Simulation summary

formula & space group & method & calculated band gap [eV] & expt. \\
\hline
weberite-type Y$_3$TaO$_7$ & C222$_1$ & DD-RSH-CAM with spin-orbit coupling & 6.5 & - \\
Be$_2$HfF$_8$ & P4/nnc & G0W0 with spin-orbit coupling & 11.9 & - \\
CdIn$_3$GeN$_5$ & P2$_1$ & hybrid DFT (HSE06) & 1.2 & - \\
NaSi$_5$N$_7$ & P6$_3$mc & GW (G₀W₀@r2SCAN) & 2.6 & - \\
YGa$_2$ & I4$_1$/amd & DFT (r2SCAN) & 0.0 & YGa2 (C32, P6/mmm): band gap 0 eV (a metal, no gap) \\